First-principles data

Within r2SCAN, Ag2F5 (space group C2/c) is found to have a CIE L* of 62, a CIELAB a* of 4, a b* of 4 and a CIELAB chroma C* of 6.

Within r2SCAN, AlZn₂Sr (space group Cmcm) is found to have a CIE L* of 78, a CIELAB a* of 1, a b* of -5 and a CIELAB chroma C* of 5.

Hf3Zn2Al3 (space group Cmcm) was studied in r2SCAN, where its CIE L* equals 76, its CIELAB a* equals -1, its b* equals 6 and its CIELAB chroma C* equals 6.

Y₆P₂NS₃ (space group C2/m) was studied in r2SCAN, where its CIE L* equals 40, its CIELAB a* equals 20, its b* equals -20 and its CIELAB chroma C* equals 29.

Ga₈Ni₃Y₃ (space group C2/m) was studied in r2SCAN, where its CIE L* equals 79, its CIELAB a* equals 1, its b* equals 3 and its CIELAB chroma C* equals 3.

YLaSb (space group I4/mmm) was studied in r²SCAN+rVV10, where its CIE L* equals 72, its CIELAB a* equals 3, its b* equals 6 and its CIELAB chroma C* equals 6.

Within r2SCAN, Cu3Zn (space group Pmmn) is found to have a CIE L* of 91, a CIELAB a* of 1, a b* of 13 and a CIELAB chroma C* of 13.

ZnRhCaGe₂ (space group I-4m2) was studied in r2SCAN, where its CIE L* equals 68, its CIELAB a* equals -2, its b* equals -4 and its CIELAB chroma C* equals 5.

Within r2SCAN, half-Heusler CoVSb is found to have a CIE L* of 75, a CIELAB a* of 1, a b* of -4 and a CIELAB chroma C* of 4.

Cu6ZnGa2 (space group C2/m) was studied in r2SCAN, where its CIE L* equals 86, its CIELAB a* equals 1, its b* equals 9 and its CIELAB chroma C* equals 9.

Within r2SCAN, Ag₄Pd₂Sr (space group I4/mmm) is found to have a CIE L* of 80, a CIELAB a* of 2, a b* of 8 and a CIELAB chroma C* of 8.

Within r2SCAN, YMg4Ni2 (space group P42/mnm) is found to have a CIE L* of 85, a CIELAB a* of -5, a b* of -2 and a CIELAB chroma C* of 6.

GaMn₄Nb (space group F-43m) was studied in r2SCAN, where its CIE L* equals 83, its CIELAB a* equals 1, its b* equals 4 and its CIELAB chroma C* equals 4.

Within r2SCAN, V₄CAs₂N (space group P-3m1) is found to have a CIE L* of 78, a CIELAB a* of 0.00, a b* of 6 and a CIELAB chroma C* of 6.

Ba2CuS3 (space group Immm) was studied in r²SCAN+rVV10, where its CIE L* equals 51, its CIELAB a* equals -1, its b* equals -1 and its CIELAB chroma C* equals 1.

Cu₂IrLa₈ (space group C2/m) was studied in r2SCAN, where its CIE L* equals 84, its CIELAB a* equals -2, its b* equals 8 and its CIELAB chroma C* equals 8.

Au₃Ag₂Mg₄ (space group C2/m) was studied in r2SCAN, where its CIE L* equals 88, its CIELAB a* equals 2, its b* equals -2 and its CIELAB chroma C* equals 3.

LaAgAl3 (space group I-4m2) was studied in r2SCAN, where its CIE L* equals 80, its CIELAB a* equals 1, its b* equals -4 and its CIELAB chroma C* equals 4.

Within r2SCAN, Pd₄Sc₃Si₄ (space group Immm) is found to have a CIE L* of 76, a CIELAB a* of 0.00, a b* of 3 and a CIELAB chroma C* of 3.

NaPd2PtSi2 (space group Imm2) was studied in r2SCAN, where its CIE L* equals 75, its CIELAB a* equals 1, its b* equals 5 and its CIELAB chroma C* equals 5.

Bi₄PdRh₃Sr₂ (space group P-4m2) was studied in r²SCAN+rVV10, where its CIE L* equals 72, its CIELAB a* equals 3, its b* equals 12 and its CIELAB chroma C* equals 13.

Bi₂GaLa (space group P4/mmm) was studied in r²SCAN+rVV10, where its CIE L* equals 85, its CIELAB a* equals 1, its b* equals 4 and its CIELAB chroma C* equals 4.

Within r2SCAN, Ga₃Pt₄La₂ (space group Cmce) is found to have a CIE L* of 75, a CIELAB a* of 1, a b* of 3 and a CIELAB chroma C* of 4.

Mn₃Ta₂Ti₃ (space group Immm) was studied in r2SCAN, where its CIE L* equals 76, its CIELAB a* equals 2, its b* equals 4 and its CIELAB chroma C* equals 4.